Simulation summary

compound & system & functional & remark & Q$_{Bader}$ of Zn (ground state) [e] & q$_{Bader}$(Zn) with the core hole (hole charge included) [e] & Bader electrons gained by the adsorbate upon core-hole creation (overestimates the charge transfer) \\
\hline
hydroxylated wurtzite ZnO(0001), with 5.6 bridging OH per nm² & Zn atom (bonded to 2 C, and to O and 2 Zn of the surface) of intact adsorbed ZnEt2, coverage 0.92 per nm² & r2SCAN on r2SCAN+rVV10 geometries & the slab has an unscreened polarization field; at best metastable, as a reacted form is lower; a bond of the surface opens & 0.95 & 1.47 & 0.26 \\